Calculated properties

Task: estimate the PBE result for SrIr2Si2 (space group I4/mmm).
Answer: atomic volume 18.0 Å³/atom